DFT results

DFT-r2SCAN run on TaW5 (Cmmm), under 1.5 GPa finished: softest optical mode frequency at q = 0 (negative if unstable) = 151.1 1/cm
PET-OMat-S (machine-learned potential) run on ZrAlSb2 (Amm2) finished: softest optical mode frequency at q = 0 (negative if unstable) = 68.99 1/cm
DFT-r2SCAN run on B2PAs (P-4m2), sheared by +4.5% between the [100] and [001] axes finished: softest optical mode frequency at q = 0 (negative if unstable) = 260.6 1/cm, average κ_L at 300 K = 363.5 W/(m K), 300 K lattice thermal conductivity (LTC) transverse to the c axis = 393.9 W/(m K), κ_ph ∥ c at 300 K = 302.9 W/(m K), mean κ_lat of the monoisotopic crystal at T = 300 K = 387.8 W/(m K)
DFT-HSE06 run on Al2GaB2P5 (Cm), uniaxial ε_[010] = +4.5%, ε_⊥ = 0 finished: softest optical mode frequency at q = 0 (negative if unstable) = 113.4 1/cm
DFT (LDA) run on cubic ZrO2 (Fm-3m) finished: softest optical mode frequency at q = 0 (negative if unstable) = 264.7 1/cm, one-third of the trace of the high-frequency dielectric tensor = 5.802, polarization-averaged long-wavelength refractive index = 2.409, birefringence (n_e − n_o) = 0.000 [lab value: electronic permittivity = 4.8 (cubic), refractive index = 2.149 (cubic, single crystal, at 683 nm, cubic phase retained at room temperature); ZrO2 (baddeleyite, P21/c): size of the birefringence = 0.07 (greatest minus least index)]
DFT-r2SCAN run on Nb3W (Pm-3n) finished: softest optical mode frequency at q = 0 (negative if unstable) = 97.05 1/cm
DFT-PBEsol run on LaZn2AlGe (Imm2) finished: softest optical mode frequency at q = 0 (negative if unstable) = 60.75 1/cm, dimensionless electron–phonon coupling λ_el-ph = 0.295, electronic mean free path at T = 300 K = 8.554 nm
DFT-PBEsol run on Ti2Pd2GeSi (R3m) finished: softest optical mode frequency at q = 0 (negative if unstable) = 101.4 1/cm, average κ_L at 300 K = 24.13 W/(m K), 300 K lattice thermal conductivity (LTC) transverse to the c axis = 24.84 W/(m K), κ_ph ∥ c at 300 K = 22.71 W/(m K), mean κ_lat of the monoisotopic crystal at T = 300 K = 25.67 W/(m K)
MACE-MPA-0 (machine-learned potential) run on BaSrNi2Si2 (P4mm) finished: softest optical mode frequency at q = 0 (negative if unstable) = 47.71 1/cm
PET-MAD-S 1.6 (machine-learned potential) run on B4N2PAs (R3m) finished: softest optical mode frequency at q = 0 (negative if unstable) = 160.0 1/cm
PET-OMAD-S+D3(BJ) (machine-learned potential) run on Cu2GaAlTe4 (I-4) finished: softest optical mode frequency at q = 0 (negative if unstable) = 44.28 1/cm
DFT-r2SCAN run on Mg2Zn3Se4Te (Imm2), under 6 GPa finished: softest optical mode frequency at q = 0 (negative if unstable) = 36.69 1/cm, one-third of the trace of the high-frequency dielectric tensor = 5.676, polarization-averaged long-wavelength refractive index = 2.382